Calculated properties

substrate-free HfO$_2$ film with a thickness of 4 cation layers, cut parallel to the (101) plane of the polar Pca21 crystal, P ∥ c, F⁻(ads) on the P+ face and substitutional F_O on the P− face, 1 of each per 36 Å² cell by one-shot HSE06 on r2SCAN+rVV10 orbitals and geometries (remark: this method missed its lab check; the k-mesh can miss a band edge) => IP (bulk VBM, P⁺ surface) 8.05 eV, IP (bulk VBM, P⁻ surface) 8.74 eV
antipolar o-Hf$_{0.5}$Zr$_{0.5}$O$_2$ (211) film (Pbca, freestanding, 5 cation layers thick), Miller indices referred to a 10.0 × 5.2 × 5.1 Å cell, alternating Hf and Zr planes, clean surface by one-shot HSE06 on r2SCAN+rVV10 orbitals and geometries (remark: not checked against measurements; the k-mesh can miss a band edge) => IE (higher-E$_{vac}$ face) 7.82 eV, ionization energy (IE) on the side with the lower vacuum energy 7.77 eV, electron affinity of the surface with the higher vacuum level 2.53 eV, electron affinity χ at the face with the lower vacuum level 2.48 eV, calculated band gap E$_g$ (counting any surface states) 5.3 eV
a free-standing (101) film of 8 cation layers cut from polar orthorhombic (Pca21) ZrO2, polar axis c, with 4 H2O taken up on each face per 37 Å² cell by one-shot HSE06 on r2SCAN+rVV10 orbitals and geometries (remark: this method missed its lab check; it may have no barrier to the lower form; some molecules are loosely bound and turn easily; sensitive to the arrangement of H; only metastable; the k-mesh can miss a band edge) => IP (bulk VBM, P⁺ surface) 5.36 eV, IP (bulk VBM, P⁻ surface) 8.27 eV